Calculated properties

According to LAK, HgNa$_2$Cs$_2$As$_2$ (R$\bar{3}$m) has a volume of 39.4 Å³/atom.